- ordered Sr₀.₂₅Ca₀.₇₅O (space group Pm3̄m, no. 221): r2SCAN meta-GGA shear modulus of elasticity 74 GPa, Young's modulus (Y) 182 GPa
- Bi3AsSe3 (space group P21/m): r2SCAN+rVV10 shear modulus of elasticity 16 GPa, Young's modulus (Y) 40 GPa
- SnS₂ (space group R3̄m, no. 166): r2SCAN+rVV10 bulk modulus B_0 35 GPa; vs experimental value: SnS2 (berndtite, P-3m1): bulk modulus 29 GPa (single crystal, linear P-V fit to 5 GPa, static compression)
- Ti5Ge4 (space group Pnma): GGA-PBEsol shear modulus of elasticity 89 GPa, Young's modulus (Y) 221 GPa
- CuNa₂KGe₃Si (space group Pmn2₁, no. 31): r2SCAN meta-GGA magnetization M 0.00 μ_B/atom
- ZrN (space group P63/mmc), (10-11) surface: DFT-LDA WF 3.32 eV; vs experimental value: ZrN (Fm-3m): work function 3.9 eV
- AlAu (space group P2₁/m, no. 11): DFT-LDA shear modulus of elasticity 31 GPa, Young's modulus (Y) 82 GPa
- ordered Ge₀.₂₅Si₀.₇₅C (space group I4̄2m, no. 121): r2SCAN+rVV10 shear modulus of elasticity 192 GPa, Young's modulus (Y) 446 GPa
- (112̄2)-oriented Pb₃Mg₃Sc₂ surface (space group P6₃/mcm, no. 193): r2SCAN meta-GGA WF 4.06 eV
- WMg₃O₆ (space group Pc, no. 7): r2SCANh magnetization M 0.00 μ_B/atom
- BiSnW₈ (space group I4mm, no. 107): r2SCAN+rVV10 heat of formation 0.10 eV/atom
- ordered Sr₂Mg₀.₅Zn₀.₅Pt₃F₁₈ (space group P1̄, no. 2): r2SCAN0 mean atomic volume 14.4 Å³ per atom